DFT results

## TiNbMoGa (space group P4mm)
PBEsol results
E_form: -0.3 eV per atom

## Hf2GaC (space group P6_3/mmc)
r2SCAN results
E_form: -0.9 eV per atom

## AuNO2F6 (space group P2/m)
r2SCAN+D3(BJ) results
E_form: -0.9 eV per atom

## HfMo2SiC4 (space group P3m1)
r2SCAN+SOC results
E_form: 0.1 eV per atom

## Sr2Pd3In (space group R-3m)
r2SCAN results
E_form: -0.7 eV per atom

## Ga4GeO4 (space group I-4)
SCAN+rVV10 results
E_form: -1.3 eV per atom

## Mg2Y3Ag (space group P4/mmm)
vdW-DF2 results
remark: doubtful: it includes the strain energy of another functional's geometry
E_form: -0.2 eV per atom

## Hg6S2TeSe3 (space group P1)
PBEsol results
E_form: -0.2 eV per atom

## LiNbO3-type ZnSnO3 (space group R3c)
SCAN results
remark: doubtful: it includes the strain energy of another functional's geometry
E_form: -1.8 eV per atom

## ordered In0.8Ga0.2P (space group R3m)
r2SCAN results
E_form: -0.4 eV per atom

## ordered TiIn0.5Al0.5 (space group I-4m2)
MACE-MPA-0 (machine-learned potential) results
E_form: -0.2 eV per atom

## Sr2MgP2 (space group Cmc2_1)
PBEsol results
E_form: -1.1 eV per atom